DFT (r2SCAN) gives CrNiRh6 (space group P4/mmm) a Cr atomic magnetic moment μ(Cr) of -2.67 μB and a Ni atomic magnetic moment μ(Ni) of 0.90 μB.
r2SCAN+U predicts that KNiRhF5 (space group Imma) has a Rh atomic magnetic moment μ(Rh) of 0.28 μB.
r2SCAN+rVV10 gives Ba3EuI8 (space group I4/mmm) a Eu atomic magnetic moment μ(Eu) of 6.97 μB.
DFT (r2SCAN) gives HfTiAu4 (space group P4/mmm) a Hf atomic magnetic moment μ(Hf) of -0.07 μB and a Ti atomic magnetic moment μ(Ti) of 0.66 μB.
DFT (r2SCAN) predicts that Na3Np2PuS6 (space group C2/m) has a Np atomic magnetic moment μ(Np) of 3.62 μB and a Pu atomic magnetic moment μ(Pu) of 4.81 μB.
r2SCAN+U gives CaMg2VF8 (space group Cmmm) a V atomic magnetic moment μ(V) of 2.28 μB.
DFT (r2SCAN) predicts that Cr2Mn3Al (space group P4/mmm) has a Cr atomic magnetic moment μ(Cr) of -2.91 μB and an Al atomic magnetic moment μ(Al) of -0.09 μB.
r2SCAN+rVV10 predicts that KMnPu2Se4 (space group Cmcm) has a Mn atomic magnetic moment μ(Mn) of -4.08 μB and a Pu atomic magnetic moment μ(Pu) of 5.00 μB.
DFT (r2SCAN) gives Y4InGa (space group P21/m) an In atomic magnetic moment μ(In) of -0.07 μB and a Ga atomic magnetic moment μ(Ga) of -0.06 μB.
DFT (r2SCAN) predicts that Sr6Gd2Al4O15 (space group C2) has a Gd atomic magnetic moment μ(Gd) of 6.83 μB.
DFT (r2SCAN) gives PbAcAg2F8 (space group P-1) an Ag atomic magnetic moment μ(Ag) of 0.32 μB.
r2SCAN+rVV10 predicts that Tl2PaU2Se6 (space group C2/m) has a Pa atomic magnetic moment μ(Pa) of 1.08 μB and a U atomic magnetic moment μ(U) of 2.57 μB.
r2SCAN+rVV10 gives FeV5Te12 (space group P21/m) a Fe atomic magnetic moment μ(Fe) of 2.46 μB.
DFT (r2SCAN) gives RbNp2F8 (space group C2/m) a Np atomic magnetic moment μ(Np) of 3.06 μB.
r2SCAN+rVV10 gives Ac6MnGe2S14 (space group P3) a Mn atomic magnetic moment μ(Mn) of 4.39 μB.
DFT (r2SCAN) predicts that BaNiNpS3 (space group Cmcm) has a Ni atomic magnetic moment μ(Ni) of -0.41 μB and a Np atomic magnetic moment μ(Np) of 3.16 μB.
r2SCAN+U predicts that NaTlPuF6 (space group P-31c) has a Pu atomic magnetic moment μ(Pu) of 3.51 μB.
r2SCAN+U predicts that K2NiRh2O6 (space group C2/m) has a Ni atomic magnetic moment μ(Ni) of 1.54 μB and a Rh atomic magnetic moment μ(Rh) of -0.47 μB.
DFT (r2SCAN) predicts that LaMgGe (space group P4/nmm) has a La atomic magnetic moment μ(La) of 0.31 μB and a Ge atomic magnetic moment μ(Ge) of -0.04 μB.
DFT (r2SCAN) predicts that K2NaHgF6 (space group P21/c) has a Hg atomic magnetic moment μ(Hg) of 0.34 μB.
DFT (r2SCAN) predicts that SnV2O6 (space group P-31m) has a V atomic magnetic moment μ(V) of 0.77 μB.
DFT (r2SCAN) predicts that CoNiSi (space group Pnma) has a Co atomic magnetic moment μ(Co) of 0.80 μB, a Ni atomic magnetic moment μ(Ni) of -0.13 μB and a Si atomic magnetic moment μ(Si) of -0.03 μB.
DFT (r2SCAN) predicts that Sr2RhIr3Sb4 (space group P-4m2) has a Rh atomic magnetic moment μ(Rh) of 0.34 μB.
r2SCAN+U+rVV10 predicts that Ag2PbCuBr6 (space group P1) has a Cu atomic magnetic moment μ(Cu) of 0.34 μB.